## ordered Ga0.875Al0.125Sb0.125P0.25As0.625 [No. 6]
PBE results
remark: doubtful: it includes the strain energy of another functional's geometry
formation energy referenced to the Pm phases of Ga7AlP3As5 and Ga7AlSb3As5: 10.53 meV per atom